* HfAuCuZn (F-43m): HSE06 (remark: without LO-TO splitting) highest optical phonon frequency at Γ 154 cm⁻¹
* Nb3VC2P2 (P3m1): r2SCAN formation energy -0.87 eV/atom
* GaFeGe (P4/nmm): HISS calculated energy gap 0.00 eV
* ZrTe2 (R-3m), +2.4% uniaxial strain along [11-20], other dimensions held: rVV10 density of states within about 0.2 eV of the Fermi energy 0.279 states/eV per atom, average Fermi velocity 4.231 10⁵ m/s, ΔE vs. the undeformed cell 3.456 meV per atom, σ_uniaxial (tensile > 0) 1.474 GPa
* ZnPt2Rh (I-4m2): PBEsol ρ(300 K) 52.5 μΩ-cm
* Al3NiRhIrZr3 (P-6): WC formation energy -0.83 eV/atom
* In2Tl3Cl2Br3 (Cm): PET-MAD-S 1.6 (machine-learned potential) formation energy -1.01 eV/atom
* BeCd2MgS4 (Pm): r2SCAN volume 21.7 Å³ per atom